At the GGA-PBEsol level, InGa4As5 in I-4m2 shows an elastic tensor component C$_{44}$ of 48.51 GPa, a polycrystalline Poisson's ratio ν (Hill average) of 0.256, a Vickers hardness (empirical model) of 5.810 GPa, a longitudinal acoustic velocity (polycrystalline average) of 4.666 km/s, an isotropic aggregate V$_{S}$ of 2.674 km/s and a Debye temperature Θ$_{D}$ from the average sound velocity of 307.9 K.
At the optB88-vdW level, Ti6Al3CN2 in C2/m (remark: doubtful: it includes the strain energy of another functional's geometry) shows an E$_{f}$ of -1.08 eV/atom.
According to HSE, ZrSn$_{2}$ intermetallic in Fddd, #70 has an atomic volume of 22.5 Å³ per atom.
According to CAM-B3LYP, K2PtTe2 in Immm has a calculated minimum vertical band gap of 5.034 eV.